| crystal | space group | case | method | result |
|---|---|---|---|---|
| wurtzite AlN | P63mc | +1% biaxial strain in the (0001) plane | MEAM (force field) | energy difference ΔE with respect to the unstrained lattice 2.253 meV per atom; average in-plane stress (σxx + σyy)/2 (tensile > 0) 3.379 GPa |
| zinc-blende CdS | - | +4.5% biaxial strain parallel to (001), zero out-of-plane strain | PBEsol | energy difference ΔE with respect to the unstrained lattice 34.76 meV per atom; average in-plane stress (σxx + σyy)/2 (tensile > 0) 4.811 GPa |
| rock-salt PbS | - | +2.4% equibiaxial strain in (001) | PBEsol | energy difference ΔE with respect to the unstrained lattice 13.33 meV per atom; average in-plane stress (σxx + σyy)/2 (tensile > 0) 3.301 GPa |
| rutile SnO2 | P42/mnm | -1% biaxial strain in the (001) plane | rigid-ion Morse (force field) | energy difference ΔE with respect to the unstrained lattice 3.069 meV per atom; average in-plane stress (σxx + σyy)/2 (tensile > 0) -4.191 GPa |
| AlSb | F-43m | +3% uniaxial strain along [110], other dimensions held | MACE-MPA-0 (machine-learned potential) | energy difference ΔE with respect to the unstrained lattice 7.245 meV per atom; uniaxial tensile stress (negative in compression) 2.503 GPa |
| PtCu3 | Pm-3m | +1.5% biaxial strain in the (111) plane, other dimensions held | MEAM (force field) | energy difference ΔE with respect to the unstrained lattice 6.133 meV per atom; average in-plane stress (σxx + σyy)/2 (tensile > 0) 4.929 GPa |
| delafossite AgInO2 | R-3m | +2.4% biaxial strain in the (0001) plane | PET-MAD-S 1.6 (machine-learned potential) | energy difference ΔE with respect to the unstrained lattice 9.842 meV per atom; average in-plane stress (σxx + σyy)/2 (tensile > 0) 4.288 GPa |
| B2PSb | R3m | +3% equibiaxial strain in (0001) | MACE-MPA-0+D3(BJ) (machine-learned potential) | energy difference ΔE with respect to the unstrained lattice 17.23 meV per atom; average in-plane stress (σxx + σyy)/2 (tensile > 0) 6.165 GPa |
| alpha-Sn | Fd-3m | +1.5% biaxial strain in the (001) plane | GFN1-xTB (tight binding) | energy difference ΔE with respect to the unstrained lattice 2.703 meV per atom; average in-plane stress (σxx + σyy)/2 (tensile > 0) 0.845 GPa |
| wurtzite InN | P63mc | +3.6% biaxial strain in the (0001) plane, other dimensions held | PET-OMat-S (machine-learned potential) | energy difference ΔE with respect to the unstrained lattice 34.13 meV per atom; average in-plane stress (σxx + σyy)/2 (tensile > 0) 8.755 GPa |
| AlB2-type TaB2 | P6/mmm | -3% biaxial strain in the (11-20) plane | PET-MAD-S 1.6 (machine-learned potential) | energy difference ΔE with respect to the unstrained lattice 29.95 meV per atom; average in-plane stress (σxx + σyy)/2 (tensile > 0) -18.24 GPa |
| L12 TaCo3 | Pm-3m | +2% uniaxial strain along [001], other dimensions held | PET-OMat-S (machine-learned potential) | energy difference ΔE with respect to the unstrained lattice 4.554 meV per atom; uniaxial tensile stress (negative in compression) 5.824 GPa |
| 2H-ZnS | - | uniaxial [0001] strain of -2% | PET-OMat-S (machine-learned potential) | energy difference ΔE with respect to the unstrained lattice 3.211 meV per atom; uniaxial tensile stress (negative in compression) -2.469 GPa |
| hexagonal diamond Si | P63/mmc | +3% equibiaxial strain in (10-10) | GFN1-xTB (tight binding) | energy difference ΔE with respect to the unstrained lattice 19.68 meV per atom; average in-plane stress (σxx + σyy)/2 (tensile > 0) 4.455 GPa |
| hcp Y | - | +1.5% equibiaxial strain in (11-20) | MEAM (force field) | energy difference ΔE with respect to the unstrained lattice 3.802 meV per atom; average in-plane stress (σxx + σyy)/2 (tensile > 0) 1.212 GPa |
| B1 BaSe | - | uniaxial [111] strain of -3% | PET-OMat-S (machine-learned potential) | energy difference ΔE with respect to the unstrained lattice 4.111 meV per atom; uniaxial tensile stress (negative in compression) -1.131 GPa |